With PBE+D4, we obtain for a sheet of Bi4Se3Te3 a calculated Eg^dir of 1.257 eV. With HSE06@PBE, we obtain for ordered MgSn₀.₅Ge₀.₅O₃ in #146 (shear strain of +4.5% between the [11̄00] and [0001] directions) a calculated Eg^dir of 5.257 eV. Calculations on PbSc₂ZrO₆ in #14 (fixed CaSc₂ZrO₆ cell) with DFT-HSE06 yield a calculated Eg^dir of 2.068 eV. Calculations on alpha-beryllium dichloride with HSE06@PBE yield a calculated Eg^dir of 8.154 eV.